Crystal  Symmetry  Theory  V/N [Å³ per atom]
monoclinic Al2Co2La2C  C2/m  r2SCAN  19.0
tetragonal Al2ZnFeLa  P4/mmm  r2SCAN  19.8
tetragonal RhNiLaAs2  P4/nmm  r2SCAN  17.6
monoclinic PbTl2GeBr6  P21/c  r2SCAN+rVV10  32.5
monoclinic ZnIr2Ni8  C2/m  r2SCAN  11.5
cubic Ir2MnTi  Fm-3m  r2SCAN  14.5
FeRh12B6  Im-3  r2SCAN  11.4
triclinic C12H16Br4CuN2  P-1  r2SCAN+rVV10  12.2
TlAg2IrCl6  R-3  r2SCAN+rVV10  25.6
trigonal V2PaKO8  P-3m1  r2SCAN  18.1
monoclinic ZrCs2Ge2O7  C2/c  r2SCAN  16.4
monoclinic VBa2CsCl8  P2/m  r2SCAN+U+rVV10  30.7
orthorhombic In9Cu4Sc11  Cmmm  r2SCAN  20.5
tetragonal AcLi2BS4  I-42m  r2SCAN  19.0
Sc5TeSe5  C2/m  r2SCAN  22.9
rhombohedral In4Ag2RhBa  R-3m  r2SCAN  24.4